Simulation summary

rock-salt HfC (Fm-3m); SCAN; calculated energy gap: 0.00 eV